tetragonal Ag2AlBO4 (space group #82), (100)-oriented surface, 12.0 Å thick film
functional: HSE12s
theoretical energy gap: 2.46 eV

tetragonal BaSrTi2O6 (space group #99)
functional: SevenNet-0 (machine-learned potential)
average volume per atom: 13.0 Å^3/atom